First-principles data

At the r²SCAN+rVV10 level, the etch step (*O)3Si(OSi(CH3)3) + H2O(g) → (*O)2Si(OH)(OSi(CH3)3) + *OH (H2O breaking the Si-O back bond) on SiO2 (amorphous) with 2.1 × 10¹⁴ OSiMe3/cm² and 2.1 × 10¹⁴ OH/cm² (reacting Si initially has O nearest neighbors at 1.59, 1.61, 1.65 and 1.65 Å and loses its bond to the one at 1.65 Å, 1.45 nm² cell) (remark: one patch of a glass that a learned potential made; one site of one small amorphous model) shows a zero-point correction to the activation barrier (from the adsorbed state) of 0.00 eV, a zero-point correction to the transition-state energy (relative to the separated reactants) of 0.07 eV, a zero-point correction to the adsorption energy before reaction of 0.08 eV and a zero-point correction to the reaction energy (from the separated reactants to the product) of 0.08 eV. At the r²SCAN+rVV10 level, the etch step I(g) → I (on its neighbour Ge), with the surface's Ge-Ge (the named bond) parted, which frees GeI3 (the first reaction of I• near the Ge-Ge back bond of (*Ge)GeI3) on Ge(111), with one H on each top Ge atom (1.25 nm² cell) shows a zero-point correction to the activation barrier (from the adsorbed state) of -0.01 eV. At the r²SCAN+rVV10 level, the etch step *HfCl + HCl(g) → *HfCl-Cl + H (on 1 O), where Cl is shared with Hf (HCl splitting its H-Cl bond; once the site has reacted with 1 HCl) on clean (001)-oriented slab of monoclinic HfO2 (surface unit cell of 1.06 nm²) (remark: the surface is metastable, as it has a lower form) shows a zero-point correction to the activation barrier (from the adsorbed state) of -0.04 eV, a zero-point correction to the transition-state energy (relative to the separated reactants) of 0.01 eV, a zero-point correction to the adsorption energy before reaction of 0.05 eV and a zero-point correction to the reaction energy (from the separated reactants to the product) of 0.15 eV.